Q: What does detailed balance with unit sticking on r2SCAN+rVV10//rev-vdW-DF2 give for Al(CH₃)₂Cl* on Al-terminated θ-CuAl₂(001) (remark: the same calculation in rev-vdW-DF2 missed its lab check on binding energies)?
A: The log10 of the desorption rate constant in s⁻¹ (200 °C) is 2.5, the log10 of the desorption rate constant in s⁻¹ (300 °C) is 5.0 and the log10 of the desorption rate constant in s⁻¹ (400 °C) is 6.7.

Task: estimate the LDA on rescaled PBEsol geometries result for the (3 -1 1) surface of NiAl in Pm-3m (unreconstructed, vicinal to Al-ended (100), lowest-energy edge termination in PBEsol at midway chemical potentials, whose least coordinated atom is Al with 7 neighbours, with 1 fewer Al atom per period than the crystal and its terraces would have) (remark: not checked against measurements).
Answer: surface energy (chemical potentials midway between the pure elements' limits) 2.31 J/m2

Task: estimate the r2SCAN ΔSCF on r2SCAN+rVV10 geometries result for a C atom (in C6H18N3Zr; bonded to 3 H and N; C-N 1.45 Å) of reacted ZrCp(NMe2)3 (split into C6H18N3Zr (on Al and O) and C5H5 (on Al)) on clean α-Al₂O₃(0001) (coverage 0.73 per nm²) (remark: not checked against measurements; other products may be lower).
Answer: core-level C 1s binding-energy shift (relative to C bonded to 3 H and N in gaseous ZrCp(NMe2)3) -0.77 eV, initial-state part of the C 1s shift (relative to C bonded to 3 H and N in gaseous ZrCp(NMe2)3) 0.04 eV and final-state (screening) part of the C 1s shift (relative to C bonded to 3 H and N in gaseous ZrCp(NMe2)3) -0.81 eV

Q: What does r2SCAN+rVV10 give for the removal of one surface atom as CF4(g) on 4H-SiC(0001), with one H on each top Si atom, after adsorbing 6.1 HF per nm² (0.98 nm² cell) (remark: not checked against measurements; a rebuilt layer, which a real surface needn't reach; an upper bound; on the hexagonally stacked one of this polytype's two terraces)?
A: The removal energy (at the easiest site found, with any ligands taken from the surface) is 10.02 eV.

Task: estimate the HSE06 on r2SCAN geometries result for a Ga atom (neighbours O at 1.82, 1.88 and 1.90 Å; nearest metal Zn at 2.90 Å; 1.72 Å from the defect) with the most spin in its sphere at an O vacancy (charge +1; the missing O was bonded to 2 Ga and 1 Zn; nearest metals Ga at 1.7 Å, Ga at 1.7 Å, Zn at 2.0 Å, Zn at 3.1 Å and Zn at 3.5 Å) in amorphous In-Ga-Zn oxide (In:Ga:Zn = 1:3:6) (remark: a learned potential made the glass; this form is never the stable one in HSE06).
Answer: net s spin on the atom (in its PAW sphere) 0.140 electrons, net p spin on the atom (in its PAW sphere) 0.127 electrons and net d spin on the atom (in its PAW sphere) 0.007 electrons

Q: What does HSE06 ΔSCF on r2SCAN+rVV10 geometries give for a Zr atom (bonded to 4 Cl, and to 2 O of the surface) of intact adsorbed ZrCl4 on bare a-InGaZnO₄ surface (coverage 0.86 per nm²) (remark: not checked against measurements; one small patch, and a learned potential made the glass; less sure for a transition metal in a compound)?
A: The core-level Zr 3d5/2 binding-energy shift (relative to Zr bonded to 4 Cl in gaseous ZrCl4) is -0.90 eV.

Q: What does r2SCAN + T-matrix and Boltzmann transport give for the point defect Mn(Si) in β-silicon nitride in P6₃/m (charge -2, 5 unpaired electrons, no free-carrier scattering, 1e20 defects/cm³, averaged over directions) (remark: this method missed its lab check on dopants that give free carriers; the defect's scattering is probably a little low; leaves out scattering by the defect's spin or reorientation; may not be converged in the phonon mesh; this method makes the pure crystal's conductivity far too high)?
A: The lattice thermal conductivity at 200 K is 105 W/(m K), the lattice thermal conductivity at 400 K is 58.6 W/(m K) and the lattice thermal conductivity at 600 K is 43.0 W/(m K).

Task: estimate the r2SCAN+rVV10 result for OH-terminated MgO(111) (initial bridging hydroxyl density 13.1 nm⁻²) with HF adsorbed at a coverage of 6.6 nm⁻² (0.92 nm² cell) (remark: a rebuilt layer, which a real surface needn't reach; from a provisional projection).
Answer: mean H-O ICOHP (added H bonded to 1 O) -9.21 eV and mean H-O bond order ICOBI (added H bonded to 1 O) 0.74

Q: What does a collision-limit estimate on PBE0-D3(BJ) with Lindemann falloff give for the gas-phase reaction CHCCHCO → CHCCH + CO (remark: not checked against measurements; the products need a change of spin)?
A: The log10 of an upper bound on the rate constant in s⁻¹ (300 °C, in 100 Pa of N2) is -5.8.

Task: estimate the scalar-relativistic r2SCAN result for a pair of neutral He and Zn atoms in vacuum (lowest electronic state found, relative to the separate atoms) (remark: not checked against measurements).
Answer: interaction energy (2 Å apart) 0.625 eV, interaction energy (2.2 Å apart) 0.381 eV, interaction energy (2.4 Å apart) 0.231 eV, interaction energy (2.6 Å apart) 0.140 eV, interaction energy (2.8 Å apart) 0.085 eV and interaction energy (3 Å apart) 0.052 eV

Q: What does LC-ωPBE-D3(BJ)/SMD//B3LYP-D4 give for the aqueous reaction of the F⁻ ion with B(OH)₂-OSi(OH)₃ (a cluster representing borosilicate glass) that breaks the B-O bond (3 further explicit waters, etchant at 1 mol/L, associative path) (remark: this method missed its lab check)?
A: The Gibbs energy of the reactant complex relative to the separated reactants (25 °C) is 13.5 kJ/mol, the Gibbs energy of the first transition state relative to the separated reactants (B-F forms, 25 °C) is 37.4 kJ/mol, the Gibbs energy of the intermediate relative to the separated reactants (adduct, 25 °C) is 5.3 kJ/mol, the Gibbs energy of the second transition state relative to the separated reactants (B-O breaks, 25 °C) is 74.7 kJ/mol and the Gibbs energy of the product complex relative to the separated reactants (25 °C) is 13.8 kJ/mol.

Q: What does RPBE//r2SCAN+rVV10 give for the etch step (*O)3SiF + FNO(g) → (*O)2SiF2 + *ONO (FNO breaking the Si-O back bond) on hydroxylated (101) surface of α-cristobalite SiO₂ with 4.9 single silanol groups nm⁻² (1.63 nm² cell) (remark: not checked against measurements)?
A: The adsorption energy before reaction (negative if bound) is -0.13 eV and the reaction energy (from the separated reactants to the product) is 1.17 eV.

Q: What does DFT-HSE06 give for the point defect Mn(Si) in silicon-I (in its lowest form at each charge) (remark: it may have changed its form)?
A: The transition level above the valence band top at +1% strain under uniaxial stress along [110] in the most favourable orientation (+1/0) is 0.191 eV.

Q: What does PBEsol on r2SCAN geometries give for one impact of a neutral 25 eV Ar atom on clean W(110) surface (incident along the normal, on a line that passes 0.87 Å from W at the top and 0.84 Å from W 2.1 Å below the top, slab at 0 K, at the moment of the greatest force on the projectile) (remark: not checked against measurements; one trajectory, not a mean)?
A: The potential energy (relative to the slab at rest and the projectile far away) is 15.63 eV.

Task: estimate the HSE06 ΔSCF result for a Si atom (bonded to 4 N at 1.67 to 1.76 Å; 2.2 Å from the defect's centre; 1.7 Å into the amorphous Si3N4 from the interface) at an N dangling bond (backed by two Si) with added F (charge 0; at the interface) in a stack of Si₃N₄/Si(001) (remark: atoms' shifts narrowly missed their lab check; one small model of the interface; the frozen core made Si's shifts 12% too large in test molecules).
Answer: core-level Si 2p binding-energy shift (relative to the same atom without the defect) 0.34 eV

Task: estimate the rev-vdW-DF2 result for H loss from cyclo[C(CF₃)CHC(CF₃)OSiHO]* to the surface, giving cyclo[C(CF₃)CHC(CF₃)OSiO]* + H*, on Rh(111).
Answer: Si-H distance in the transition state (breaking bond) 2.12 Å, magnitude of the transition state's imaginary frequency (rigid slab) 310 cm-1, net Bader charge on the adsorbate in the transition state 0.31 e and zero-point correction to the forward barrier -0.07 eV

Q: What does r2SCAN+rVV10//rev-vdW-DF2 give for the bimolecular surface reaction of MoCl₄ and SiH₃ adsorbates to MoCl₃ and SiH₃Cl adsorbates on the (110) face of molybdenum (remark: this method puts whole depositions too far uphill)?
A: The reaction energy (each species adsorbed separately) is 1.28 eV.

Q: What does HISS give for N on O's site in amorphous In-Zn oxide (In:Zn = 2:1) (mean over sites) (remark: a learned potential made the glass; not checked against measurements, and a related check on crystals missed; a single hole may be bound too weakly)?
A: The effective correlation energy U is -0.06 eV.

Q: What does rev-vdW-DF2 give for the reaction Ti(NH3)Br3* → Ti(HBr)(NH2)Br2* on N/Ti-terminated TiN(100) (remark: further bonds break past the saddle)?
A: The N-H distance in the transition state (breaking bond) is 1.58 Å, the Br-H distance in the transition state (forming bond) is 1.57 Å, the magnitude of the transition state's imaginary frequency (rigid slab) is 160 cm-1, the net Bader charge on the adsorbate in the transition state is -0.30 e and the zero-point correction to the forward barrier is -0.18 eV.

Task: estimate the RPBE-D3//r2SCAN+rVV10 result for SF₆ adsorbed on fluorinated β-Ga₂O₃(010) with 2.9 terminal and 8.7 bridging F per nm² (coverage 0.73 per nm², intact) (remark: not checked against measurements; the surface is metastable, as it has a lower form).
Answer: adsorption energy (negative if bound) -0.18 eV

Task: estimate the DFT-r2SCAN result for N_O in the TaN(001)/m-HfO₂(001)/TaN(001) stack (8.9 Å from the electrode's outer plane at interface 1, in the monoclinic HfO2, at a site bonded to 3 Hf, 7.5×10¹³ per cm²) (remark: one site in one model; not checked against measurements).
Answer: formation energy at the electrode's Fermi level (against N2 molecules and O2 molecules) 2.91 eV

Task: estimate the LAK on r2SCAN geometries result for an O atom (bonded to 1 In and 2 Ga; 3.93 Å from the defect) at an O vacancy (charge 0; the missing O was bonded to 1 In, 1 Ga and 1 Zn; nearest metals Ga at 1.5 Å, In at 1.9 Å, Zn at 2.5 Å, Ga at 3.4 Å and Zn at 3.5 Å) in amorphous In-Ga-Zn oxide (In:Ga:Zn = 2:1:1) (remark: such values missed their lab check; a learned potential made the glass).
Answer: quadrupole coupling C_Q of ¹⁷O 4.75 MHz

Task: estimate the optB88-vdW//rev-vdW-DF2 result for the reaction Ti(N(CH3)2)2(C2H4)Cl* → Ti(N(CH3)2)2Cl* + C2H4* on Al-terminated γ-TiAl(110) (remark: this method puts whole depositions too far uphill).
Answer: reaction energy (each species adsorbed separately) 0.13 eV

Task: estimate the rev-vdW-DF2 result for Al(CH₃)₂F adsorbed on the (100) facet of RuAl with Al as the terminating layer.
Answer: shortest bond from adsorbate Al to surface Al 2.60 Å, shortest bond from adsorbate Al to surface Ru 2.62 Å, shortest bond from adsorbate C to surface Al 2.29 Å, shortest bond from adsorbate F to surface Al 1.87 Å, longest Al-C bond length within the adsorbate 2.11 Å and Al-F bond length within the adsorbate 1.86 Å